Relaxed structures from a DFT study of the reaction SiH2Cl2* → SiH2Cl* + Cl* on Ni-terminated δ-Ni2Si(100) (axes b < a < c) precovered with 5.7 CO per nm²

They can include metastable forms and reference structures, such as a clean host or a free molecule. Learned potentials proposed many of the starting structures, and made any amorphous part.

A slab (C6Ni48O6Si24), relaxed in rev-vdW-DF2 with the first 32 atoms held:
84
Lattice="10.2355 0 0 -0.551 10.2207 0 0 0 22.5" pbc="T T F"
Ni 0.311 1.679 6
Ni 7.85 4.234 6
Ni 5.154 6.789 6
Ni 2.457 9.344 6
Ni 4.737 0.949 6.646
Ni 2.041 3.504 6.646
Ni 9.58 6.059 6.646
Ni 6.883 8.614 6.646
Si 9.008 0.055 6.872
Si 6.311 2.61 6.872
Si 3.615 5.165 6.872
Si 0.918 7.72 6.872
Si 2.542 1.332 7.232
Si -0.155 3.887 7.232
Si 7.384 6.443 7.232
Si 4.687 8.998 7.232
Ni 8.507 2.226 7.459
Ni 5.81 4.782 7.459
Ni 3.114 7.337 7.459
Ni 0.417 9.892 7.459
Ni 6.777 0.401 8.104
Ni 4.081 2.956 8.104
Ni 1.384 5.511 8.104
Ni 8.923 8.067 8.104
Ni 0.762 2.154 8.508
Ni 8.3 4.709 8.508
Ni 5.604 7.264 8.508
Ni 2.907 9.819 8.508
Ni 9.268 0.329 9.154
Ni 6.571 2.884 9.154
Ni 3.874 5.439 9.154
Ni 1.178 7.994 9.154
Si 4.997 1.234 9.319
Si 2.312 3.778 9.317
Si 9.845 6.339 9.305
Si 7.149 8.894 9.305
Si 8.748 2.493 9.735
Si 6.055 5.041 9.734
Si 3.366 7.592 9.735
Si 0.639 10.127 9.801
Ni 2.777 1.58 9.913
Ni 0.103 4.154 9.895
Ni 7.611 6.682 9.897
Ni 4.941 9.269 9.896
Ni 4.575 3.477 10.593
Ni 9.306 8.471 10.562
Ni 7.264 0.909 10.667
Ni 1.864 6.025 10.665
Ni 0.237 1.693 11.068
Ni 7.771 4.167 11.09
Ni 5.09 6.709 11.09
Ni 2.475 9.274 11.066
Ni 4.682 0.895 11.527
Ni 1.991 3.444 11.524
Ni 9.517 5.994 11.505
Ni 6.824 8.546 11.505
Si 6.216 2.512 12.139
Si 3.522 5.065 12.136
Si 2.486 1.273 12.233
Si 10.013 3.831 12.162
Si 7.332 6.387 12.197
Si 0.822 7.615 12.162
Si 4.636 8.926 12.162
Ni 0.363 9.835 12.216
Si 8.357 10.174 12.167
Ni 8.468 2.192 12.622
Ni 5.768 4.739 12.623
Ni 3.079 7.298 12.62
Ni 3.998 2.87 12.883
Ni 6.665 0.288 12.993
Ni 1.28 5.39 12.992
Ni 8.86 7.996 12.95
C 8.627 2.433 14.369
C 5.82 4.825 14.387
C 3.275 7.503 14.368
C 6.516 0.009 14.736
C 1.043 5.194 14.736
C 8.796 7.902 14.716
O 8.71 2.591 15.506
O 5.851 4.889 15.536
O 3.395 7.627 15.506
O 0.873 5.056 15.865
O 8.758 7.831 15.863
O 5.872 10.022 15.863
